r2SCAN meta-GGA predicts that a (010) slab of Nb₂Ni₇ (C2/m) (no spin) has a work function of 4.47 eV.
r2SCAN meta-GGA gives the (314) surface of Ti4WIr3 (I4/mmm) a work function of 3.94 eV.
r2SCAN meta-GGA predicts that a (210) slab of CsCl-type AgZn has a work function of 4.39 eV.
r2SCAN meta-GGA predicts that a (103) slab of HfTa₂C₃ (Immm) has a work function of 3.34 eV.
GGA-PBEsol gives a (101̄7) slab of PdAg₆ (R3̄m) a work function of 4.59 eV.
GGA-PBEsol gives a (100) slab of HfNi₄Pd (F4̄3m) (no spin) a work function of 4.92 eV.
r2SCAN meta-GGA gives the (41-50) surface of La3Au4 (R-3) a work function of 2.91 eV.
r2SCAN+rVV10 predicts that a (111̄) slab of Sc₅Te₈ (C2/m) has a work function of 5.47 eV.